Calculated properties

Cd$_{3}$(SeO$_{3}$)$_{2}$Cl$_{2}$ (#12) | r2SCAN | electron mass (at 8° from [101]): 0.40 m_e | electron mass (along b): 0.80 m_e | electron mass (at 9° from [10−1]): 2.0 m_e
BaMgIrO6 (P312) | r2SCAN | electron density of states mass: 9.0 m_e | effective density of conduction states at 300 K: 6.8e+20 per cm³ | distance to the next conduction band of its spin: 0.07 eV | hole mass: 3.6 m_e | hole density of states mass: 3.2 m_e | effective density of valence states at 300 K: 1.4e+20 per cm³
Ra$_{2}$AmIrO$_{6}$ (#225) | r2SCAN | absorption of a small sphere in water (400 to 700 nm): 3.9 μm²/μm³ | absorption of a small sphere in water (700 to 1350 nm): 32 μm²/μm³
PdSnSb (#216) | r2SCAN | plasma frequency: 6.54 eV | rms Fermi velocity: 8.29 ×10⁵ m/s | resistivity times mean free path: 10.1 ×10⁻¹⁶ Ω m²
BaSrYSbO$_{6}$ (#216) | HSE06 | theoretical band gap: 5.61 eV
CsLaFeZr$_{6}$Cl$_{18}$ (#163) | r2SCAN+rVV10 | electron density of states mass: 8.0 m_e | effective density of conduction states at 300 K: 5.7e+20 per cm³ | distance to the next conduction band: 0.00 eV | hole mass: 46 m_e | hole density of states mass: 19 m_e | effective density of valence states at 300 K: 2.1e+21 per cm³
Sr$_{2}$Ca$_{3}$Sb$_{3}$ (#193) | r2SCAN+rVV10 | magnetic moment: 0.11 μB per atom
Sc6Co5Al7 (P63/mcm) | r2SCAN | mean Bader basin volume (Sc): 11.5 Å³ | mean Bader basin volume (Co): 23.6 Å³ | mean Bader basin volume (Al): 13.3 Å³
Au$_{3}$Cd (#221) | r2SCAN | shear modulus: 16.3 GPa | Young's modulus: 47.1 GPa | Poisson ratio: 0.44 | density: 16.2 g/cm³ | hydrostatic bulk modulus: 132 GPa | universal anisotropy index: 1.2
Pd$_{3}$Ag$_{2}$Au$_{4}$ (#12) | r2SCAN | volume: 16.5 Å³ per atom
C12H21ClO3Sn2 (P-1) | r2SCAN+rVV10 | distance to the next valence band: 0.03 eV
Gd$_{2}$CI (#194) | r2SCAN | site moments (Gd): 7.06 μB | site moments (C): -0.23 μB